Computed values

## a 6-atom In cluster on α-cristobalite SiO2(101) with 4.9 F per nm², unreacted with the surface
HSE06+D3(BJ)//r²SCAN+rVV10 results
remark: the same calculation in r2SCAN+rVV10 missed its lab check; the flat form isn't level
energy of the heaped or upright form less the flat-lying form: -0.25 eV

## Zn_4/AlN(10-10) (clean surface), unreacted with the surface
GGA-PBEsol results
remark: the same calculation in r2SCAN+rVV10 missed its lab check
energy of the heaped or upright form less the flat-lying form: 0.32 eV

## Au_5/GaN(10-10) (clean surface), unreacted with the surface
r²SCAN+rVV10 results
remark: this method missed its lab check; a larger cell may hold a lower, longer shape; the flat form isn't level
energy of the heaped or upright form less the flat-lying form: -0.35 eV

## In_6 cluster on monolayer WSe2, unreacted with the surface
GGA-PBEsol results
remark: the same calculation in r2SCAN+rVV10 missed its lab check
energy of the heaped or upright form less the flat-lying form: -0.37 eV

## Co_4 cluster on monolayer MoSe2, unreacted with the surface
r²SCAN+rVV10 results
remark: this method missed its lab check; rests on an intact structure that is metastable against reacting with the surface
energy of the heaped or upright form less the flat-lying form: -0.70 eV

## a 3-atom Ag cluster on TiN(111), with a full layer of NH in the places of the next N, unreacted with the surface
GGA-PBEsol results
remark: the same calculation in r2SCAN+rVV10 missed its lab check; an idealized termination
energy of the heaped or upright form less the flat-lying form: -0.42 eV

## Cu_6 cluster on the clean wurtzite ZnO(10-10) surface, unreacted with the surface
GGA-PBEsol results
remark: the same calculation in r2SCAN+rVV10 missed its lab check
energy of the heaped or upright form less the flat-lying form: 0.14 eV

## Au3/Ta(110), unreacted with the surface
r²SCAN+rVV10 results
remark: this method missed its lab check
energy of the heaped or upright form less the flat-lying form: 1.92 eV

## a 6-atom Re cluster on bare α-Al2O3(0001), unreacted with the surface
GGA-PBEsol results
remark: the same calculation in r2SCAN+rVV10 missed its lab check; the flat form isn't level
energy of the heaped or upright form less the flat-lying form: 0.40 eV

## a 6-atom Mn cluster on Cu(111), unreacted with the surface
RPBE results
remark: the same calculation in r2SCAN+rVV10 missed its lab check
energy of the heaped or upright form less the flat-lying form: 0.48 eV

## a 4-atom Ir cluster on Rh(111), unreacted with the surface
r²SCAN+rVV10 results
remark: this method missed its lab check; the slab's magnetism may be an artefact
energy of the heaped or upright form less the flat-lying form: 0.92 eV

## Cu_5 supported on Si(100)(2×1)-H, two H per dimer (one on each dimer atom), unreacted with the surface
rev-vdW-DF2 results
remark: the same calculation in r2SCAN+rVV10 missed its lab check; rests on an intact structure that is metastable against reacting with the surface
energy of the heaped or upright form less the flat-lying form: 0.09 eV

## Sn4/Co(0001), unreacted with the surface
r²SCAN+rVV10 results
remark: this method missed its lab check
energy of the heaped or upright form less the flat-lying form: 1.19 eV

## a 2-atom Ru cluster on bare TaC(100), unreacted with the surface
GGA-PBEsol results
remark: the same calculation in r2SCAN+rVV10 missed its lab check
energy of the heaped or upright form less the flat-lying form: 3.81 eV

## Al4 cluster adsorbed on the bare theta-TaN(0001) surface with Ta termination, unreacted with the surface
r²SCAN+rVV10 results
remark: this method missed its lab check; a larger cell may hold a lower, longer shape; the slab's magnetism may be an artefact
energy of the heaped or upright form less the flat-lying form: 1.60 eV

## Ru6 adsorbed on single-layer 1T-HfS2, unreacted with the surface
GGA-PBEsol results
remark: the same calculation in r2SCAN+rVV10 missed its lab check; a larger cell may hold a lower, longer shape; rests on an intact structure that is metastable against reacting with the surface; the flat form isn't level
energy of the heaped or upright form less the flat-lying form: 0.00 eV